Calculated properties

compound, symmetry, system, theory, remark, result
C_i near the a-HfO2/a-InGaZn4O7 interface, -, "1.1 Å into the amorphous InGaZn4O7 from interface 2, bonded to 3 O at charge +4, bonded to 1 In + 2 O at charge 0", HSE06 hybrid DFT, one site in one model; the defect moves or rebonds away from this site; this method missed its lab check, "isotropic C-13 hyperfine parameter of the atom with the largest spin population, charge +1 2.7 MHz"
gas-phase reaction Mo(N(CH3)2)4 + SiH(NH2)3 → MoH(N(CH3)2)3 + Si(NH2)3(N(CH3)2), -, second reactant: a molecular model of a hydride on nitride; surface modeled: silicon nitride, ωB97X-D3(BJ), -, "bond length r(Mo–N) (reactant 1, reacting bond) 1.93 Å; Mo-N Mayer BO (reacting bond, reactant 1) 0.96; Hirshfeld stockholder charge of the first reactant's molybdenum atom 0.64 e; r(Si-H) for the reacting bond of reactant 2 1.49 Å; Mayer bond index for the Si-H bond that reacts in the second reactant 0.95; q(Si) (Hirshfeld, second reactant) 0.42 e"
NbB2, P6/mmm, Pt diffusing interstitially, r2SCAN meta-GGA, -, μ(Pt) in the lowest-energy state 0 Bohr magnetons; ground-state relaxation volume 25.6 Å3; d_min(Pt-B) in the lowest-energy configuration 2.02 Å
Os2Al3, I4/mmm, "unsupported Ø 1.5 nm nanowire with [100] axial orientation, made, 40 atoms per unit cell, composition Al24Os16, T = 300 K, transport along the wire axis", PBEsol + non-self-consistent spin-orbit coupling on rescaled r2SCAN geometries, "not checked against measurements; functionals differ widely on its moments; its moments gain little, and may vanish with more k-points", Sharvin conductance 13.0 G₀; conductance per unit cross-section in the ballistic limit 0.573 ×10¹⁵ S/m²; Sharvin conductance per unit area relative to the bulk value 1.01; fraction of bulk conductivity at the same constant scattering time 0.874